Computed values

Formula; Symmetry; Case; Theory; Computed widest DOS gap near the Fermi level EF [eV]; Computed HOMO-LUMO gap [eV]
Al4BAs5; R3m; -; B3LYP; 1.643; 1.643
GeSi2N4; Pm; neutral Ge-on-Si antisite (site 1 of 4), 28-atom cell; DFT (PBEsol); 3.522; 3.522